First-principles data

Sb4MnSe8 in R-3m was studied in PET-OMat-S (machine-learned potential), where its G_VRH equals 19.13 GPa, its VRH Young's modulus equals 48.92 GPa, its C11 equals 70.64 GPa, its C12 equals 29.13 GPa, its C13 equals 22.38 GPa and its C33 equals 49.39 GPa.
Within PBEsol, SrMg2P2O8 in P-3, no. 147 is found to have a G_VRH of 27.73 GPa, a VRH Young's modulus of 74.61 GPa, a C11 of 122.3 GPa, a C12 of 60.00 GPa and a C13 of 60.30 GPa.
Within MACE-MPA-0 (machine-learned potential), HfTi2PdNi3P4 in Pm is found to have a G_VRH of 64.11 GPa, a VRH Young's modulus of 166.7 GPa, a Poisson's ratio (Voigt–Reuss–Hill average) of 0.300, a longitudinal acoustic velocity (polycrystalline average) of 5.611 km/s, a polycrystalline shear wave velocity of 2.999 km/s and a Debye temperature from elastic wave velocities of 409.8 K.
Within PET-OMAD-S (machine-learned potential), Y3Ga2SiGe in Cm, no. 8 is found to have a G_VRH of 49.67 GPa, a VRH Young's modulus of 123.2 GPa, a Poisson's ratio (Voigt–Reuss–Hill average) of 0.241, a longitudinal acoustic velocity (polycrystalline average) of 5.059 km/s, a polycrystalline shear wave velocity of 2.956 km/s and a Debye temperature from elastic wave velocities of 352.9 K.
the Mn-In-Al compound Mn5In2Al in I4/mmm, no. 139 was studied in MACE-MPA-0 (machine-learned potential) (remark: doubtful: it relaxed to a cell whose proportions differ from the given one's by over 8%), where its G_VRH equals 51.02 GPa, its VRH Young's modulus equals 131.5 GPa, its C11 equals 173.4 GPa, its C12 equals 42.07 GPa, its C13 equals 92.33 GPa and its C33 equals 131.7 GPa.
Within PET-MAD-S 1.6 (machine-learned potential), Cu2CdGeSe2Te2 in Fmm2, no. 42 is found to have a G_VRH of 20.37 GPa, a VRH Young's modulus of 54.29 GPa, a Poisson's ratio (Voigt–Reuss–Hill average) of 0.333, a longitudinal acoustic velocity (polycrystalline average) of 3.735 km/s, a polycrystalline shear wave velocity of 1.870 km/s and a Debye temperature from elastic wave velocities of 211.2 K.
TiPd2O6 in P-31m (on the lattice of ZrPd2O6) was studied in vdW-DF, where its G_VRH equals 77.56 GPa, its VRH Young's modulus equals 192.2 GPa, its C11 equals 243.2 GPa, its C12 equals 74.25 GPa and its C13 equals 80.27 GPa.
Cd3SeTe2 in C2, no. 5 (at the lattice parameters of Hg3SeTe2) was studied in PBEsol, where its G_VRH equals 18.06 GPa, its VRH Young's modulus equals 48.27 GPa, its Poisson's ratio (Voigt–Reuss–Hill average) equals 0.336, its longitudinal acoustic velocity (polycrystalline average) equals 3.347 km/s, its polycrystalline shear wave velocity equals 1.662 km/s and its Debye temperature from elastic wave velocities equals 182.0 K.
GaAl4BSb6 in P3m1, no. 156 was studied in PBEsol, where its G_VRH equals 30.35 GPa, its VRH Young's modulus equals 77.34 GPa, its C11 equals 98.57 GPa, its C12 equals 36.80 GPa, its C13 equals 31.43 GPa and its C33 equals 118.2 GPa.
Within PET-OMat-S (machine-learned potential), Sc2MnNi3 in Cmmm is found to have a G_VRH of 36.33 GPa, a VRH Young's modulus of 98.64 GPa, a Poisson's ratio (Voigt–Reuss–Hill average) of 0.358, a longitudinal acoustic velocity (polycrystalline average) of 5.180 km/s, a polycrystalline shear wave velocity of 2.439 km/s and a Debye temperature from elastic wave velocities of 334.8 K.
Within PET-OMAD-S (machine-learned potential), Sn3Pb3STe5 in Cm, no. 8 is found to have a G_VRH of 21.62 GPa, a VRH Young's modulus of 55.17 GPa, a Poisson's ratio (Voigt–Reuss–Hill average) of 0.276, a longitudinal acoustic velocity (polycrystalline average) of 3.075 km/s, a polycrystalline shear wave velocity of 1.711 km/s and a Debye temperature from elastic wave velocities of 180.8 K.
the Mn-Cr-Co compound MnCr2Co5 in Cmmm, no. 65 was studied in SevenNet-0 (machine-learned potential), where its G_VRH equals 59.92 GPa, its VRH Young's modulus equals 161.2 GPa, its Poisson's ratio (Voigt–Reuss–Hill average) equals 0.345, its longitudinal acoustic velocity (polycrystalline average) equals 5.384 km/s, its polycrystalline shear wave velocity equals 2.621 km/s and its Debye temperature from elastic wave velocities equals 396.7 K.